formula & symmetry & system & method & remark & result & experiment \\
\hline
HfSSe & P3m1 & sheet, 5 layers & PBE+D3(BJ) & - & ionization potential 5.7 eV & - \\
Mg$_4$SnGeSi$_2$N$_8$ & P1, triclinic & neutral antisite Mg on the Si sublattice (site 2 of 2), 32-atom supercell & DFT-PBEsol & - & mean outward shift of the defect site's first shell of neighbours 0.248 Å; largest shift of a host atom 0.273 Å & - \\
cadmium tin phosphide (CdSnP$_2$) & R3m, rhombohedral & (11$\bar{2}$0) surface, 4.2 Å thick & PBE+D3(BJ) & - & ionization potential 5.5 eV & - \\
(001)-oriented body-centered tetragonal indium surface & - & 6.8 Å thick & DFT (LDA) & doubtful: it includes the strain energy of another functional's geometry & surface energy 0.6 J/m² & In (I4/mmm): mean surface energy 0.674 J/m² (high temperature, near melting point) \\
Pt$_3$Si$_2$ & Cmcm, orthorhombic & - & DFT-PBEsol & - & volume 15 Å³ per atom & - \\
(110)-oriented half-Heusler yttrium platinum antimonide surface & - & 9.2 Å thick & r²SCAN+rVV10 & - & work function 3.6 eV & - \\
AgCu$_2$Sn & Pmn2$_1$, orthorhombic & Ge at the Sn position, sublattice concentration 1/8 & DFT-PBEsol & - & substitution energy 0.2 eV & - \\
(10$\bar{1}$0)-oriented Ti$_2$CO surface & R$\bar{3}$m, rhombohedral & 3.5 Å thick & DFT-PBEsol & - & surface energy 2.6 J/m² & - \\
Sb4Te5Se & P1 & neutral Sb vacancy (site 3 of 4), 30-atom cell, from the pure elements & PBE+D3(BJ) & - & defect formation energy 1.6 eV & - \\
ordered Ta$_{0.5}$Nb$_{0.5}$C & P$\bar{6}$m2, hexagonal & Hf at the Nb position, sublattice concentration 1/8 & vdW-DF & doubtful: it includes the strain energy of another functional's geometry & substitution energy -0.6 eV & - \\
(111)-oriented vacancy-ordered double perovskite rubidium hexachlorostannate surface & Fm$\bar{3}$m, cubic & 5.8 Å thick & DFT-PBEsol & - & surface energy 0.1 J/m² & - \\
CaGaGeH & P3m1 & (11-20) surface, 10.4 Å film & LAK & doubtful: it includes the strain energy of another functional's geometry & surface energy 0.8 J/m² & - \\